Ba7Al4Ge9 (space group Fmm2, No. 42) (after r2SCAN structural relaxation, unit cell with c < a < b) was studied in r²SCAN + Boltzmann transport with a constant mean free path (remark: this method missed its lab check; the bands' parts of the mean Hall coefficient nearly cancel, so unequal scattering could change even its sign; so anisotropic that a polycrystal's value can lie far from the mean), where its ordinary RH at 295 K (H ∥ a, low-field limit, negative if electron-like) equals 13.8 ×10⁻¹⁰ m³/C, its normal Hall coefficient at 295 K (low field along b, negative for n-type conduction) equals 3.20 ×10⁻¹⁰ m³/C, its initial slope dρ_H/dB of the ordinary Hall resistivity at 295 K for B ∥ c (negative if electron-like) equals -29.8 ×10⁻¹⁰ m³/C and its direction-averaged ordinary low-field Hall coefficient RH at 295 K (negative for electrons) equals -4.26 ×10⁻¹⁰ m³/C.
the reaction RuCl(CO)2* → RuCl(CO)* + CO* on Ru/Si-terminated CsCl-type RuSi(110) was studied in harmonic transition-state theory on RPBE//rev-vdW-DF2, where its log10 of the forward rate constant in s⁻¹ at 200 °C equals 2.9, its log10 of the forward rate constant in s⁻¹ at 300 °C equals 4.6, its log10 of the forward rate constant in s⁻¹ at 400 °C equals 5.8 and its common logarithm of the rate constant of the back reaction in s⁻¹ per site, at 300 °C and unit coverages equals 2.9.
Within DD-RSH-CAM, In on the Sr site in ferroelectric strontium bismuth tantalate (remark: this method missed its lab check) is found to have a maximum stable charge state, q_max of 1 e and a lowest value of q among the stable charge states of -1 e.
Within binary-encounter-Bethe (BEB) theory on Hartree-Fock orbitals with an ωB97M-V threshold, gaseous Zn(iBu) (name: isobutylzinc) (remark: not checked against measurements) is found to have a peak electron-impact total ionization cross section (TICS) of 14.1 Å² and an electron kinetic energy at the ionisation cross-section peak (E_peak) of 72 eV.
Within HSE06 on r²SCAN geometries, an O atom (bonded to 4 Zn; 2.38 Å from the defect) at interstitial H (charge +1; as a hydroxyl; nearest metals Zn at 2.6 Å, Zn at 2.6 Å, In at 2.6 Å, Zn at 2.8 Å and Zn at 2.8 Å) in a-InGaZnO (In:Ga:Zn = 5:1:6) (remark: such values missed their lab check; a learned potential made the glass; includes a lasting rearrangement of the glass) is found to have a ¹⁷O NMR quadrupolar coupling parameter C_Q of 2.73 MHz.
Within r²SCAN with semicore states, an O atom (bonded to 3 In at 2.08 to 2.16 Å) in a-In2O3 (pristine, quenched model 1) (remark: such values missed their lab check; a learned potential made the glass) is found to have a ¹⁷O NMR quadrupolar coupling parameter C_Q of 3.91 MHz.
acidic Ti–O hydrolysis (cluster: Ti(OH)2F-OTi(OH)3, model for: TiO2, etchant: aq. H3O⁺) (3 additional explicit water molecules, 1 M etchant, hydrolysis) was studied in PBE0-D3(BJ)/SMD//B3LYP-D4 (remark: this method missed its lab check; includes the metal's uptake of water; the metal may hold too few waters; forms with a further bridge, which can be much lower, were left out), where its ΔGRC relative to isolated reactants (T = 25 °C) equals -1.7 kJ/mol, its ΔGTS relative to the free reactants for Ti–O bond scission at 25 °C equals 35.2 kJ/mol and its Gibbs free energy of the product complex relative to the separated reactants at 25 °C equals 26.8 kJ/mol.
vacancy-compensated Mg-doped Pca2₁ ZrO2, Mg on 9.38% of cation sites and vacancies on 4.69% of O sites (cell and ions relaxed to zero stress, single Zr29Mg3O61 SQS cell, single-domain state, 1 along the long axis, 3 along P measured from the fluorite phase) was studied in r²SCAN+rVV10 (remark: not checked against measurements; a more distorted form of the stress-free polar phase is lower), where its stiffness matrix element C44 equals 62 GPa, its stiffness matrix element C55 equals 67 GPa and its stiffness matrix element C66 equals 81 GPa.
the gas-phase reaction FeCpCl(CO)2 → FeCp(CO)2 + Cl was studied in a collision-limit estimate on ωB97M(2)//PBE0-D3(BJ) (remark: not checked against measurements), where its log₁₀ of the upper-bound high-pressure-limit rate coefficient in s⁻¹ at 200 °C equals -17.8, its log₁₀ of the upper-bound high-pressure-limit rate coefficient in s⁻¹ at 300 °C equals -11.7 and its log₁₀ of the upper-bound high-pressure-limit rate coefficient in s⁻¹ at 400 °C equals -7.4.
Within RPBE, Pt on the Al site in θ-copper dialuminide (remark: not checked against measurements) is found to have an algebraically smallest eigenvalue of Pij, the elastic dipole tensor (positive if the crystal expands) of -5.1 eV, a median of the three elastic dipole tensor eigenvalues (positive when the crystal tends to expand) of -1.3 eV and a largest eigenvalue of the defect force-dipole tensor (positive when the defect expands the lattice) of 1.5 eV.
Within rev-vdW-DF2, cyclo[CH(SiH3)CHCHCHCH]* ⟶ (Cp)* + SiH3* on Mo3Si(110) with Si termination (remark: not checked against measurements) is found to have a reaction energy relative to isolated adsorbed species, without coadsorbate interactions of 0.03 eV.
Within PBEsol, an Au adatom on Cu(111) (remark: the same calculation in r2SCAN+rVV10 missed its lab check on metal adatoms) is found to have an adatom binding energy relative to the free atom (negative = bound) of -3.322 eV.
gas-phase protolytic ligand exchange between TaCl5 and HN(CH3)2 forming Ta(N(CH3)2)Cl4 and HCl was studied in PBE0-D3(BJ)//ωB97X-D3(BJ) (remark: the same calculation in ωB97M-V missed its lab check on activation energies), where its enthalpy of activation at 298 K (singlet pathway, from separated reactants) equals 30.9 kJ/mol.
Within r²SCAN+rVV10, one Ag atom on free-standing monolayer 1T-SnS2 with one S vacancy in the upper face (remark: this method missed its lab check) is found to have a binding energy at the most stable site, relative to the free atom (positive = bound) of 2.30 eV, a relative energy of the permeation transition state (reference: isolated atom) of -0.95 eV, an energy of the Ag atom at its global minimum site, bulk Ag as reference of 0.87 eV, an energy change on moving one Ag atom from the bulk to the transition state for crossing the sheet of 2.21 eV, an energy change from an adatom on the pristine sheet to the most stable site of -0.59 eV and a transition-state energy for passing through the sheet, relative to an adatom on the pristine sheet of 0.75 eV.
In segregant at the N-terminated Cu(111)/TiN(111) coincidence interface (area per solute 0.66 nm², supercell with 4:3 surface cells, rotation angle 30°, in-plane strains in TiN of -2.4% and -2.4%) was studied in PBEsol (remark: not checked against measurements; an idealized interface, with no sites tried inside the TiN), where its ΔE_seg for the most stable segregation site, bulk Cu substitutional reference (negative = attractive) equals -0.03 eV.
the reaction CH3CNCH2* → CH3CNCH* + H* on Al/Ir-terminated IrAl(110) was studied in harmonic transition-state theory on rev-vdW-DF2 (remark: this method missed its lab check on barriers), where its log10 of the forward rate constant in s⁻¹ at 200 °C equals 10.2, its log10 of the forward rate constant in s⁻¹ at 300 °C equals 10.8, its log10 of the forward rate constant in s⁻¹ at 400 °C equals 11.3 and its common logarithm of the rate constant of the back reaction in s⁻¹ per site, at 300 °C and unit coverages equals 4.6.